Calculated properties

- tetragonal Ni2FeTi [P4/mmm]: r²SCAN μ_0M_s 0.46 T, Fermi-level spin polarization -87 %
- Co2Ir [C2/m]: r²SCAN μ_0M_s 1.42 T, Fermi-level spin polarization -52 %
- triclinic Gd2ZnS2O14Te2 [P-1]: r²SCAN μ_0M_s 0.56 T
- orthorhombic Ga3CoY4 [Pmm2]: r²SCAN μ_0M_s 0.064 T, Fermi-level spin polarization 10 %
- monoclinic vanadium(III) fluoride [P21/c]: r2SCAN+U μ_0M_s 0.47 T
- trigonal ZnFeV [P3m1]: r²SCAN μ_0M_s 0.33 T, Fermi-level spin polarization 64 %
- Mn3Sn3Te2O16 [Cm]: r2SCAN+U μ_0M_s 0.19 T
- orthorhombic Pt2NiMg [Cmmm]: r²SCAN μ_0M_s 0.23 T, Fermi-level spin polarization -44 %
- monoclinic AmCrI6 [C2/m]: r2SCAN+U+rVV10 μ_0M_s 0.32 T, Fermi-level spin polarization 100 %
- BaWF6 [C2/m]: r2SCAN+U μ_0M_s 0.19 T
- monoclinic NiLi5Si2O8 [C2]: r2SCAN+U μ_0M_s 0.21 T
- SrLaO2(O2) [Cm]: r²SCAN μ_0M_s 0.12 T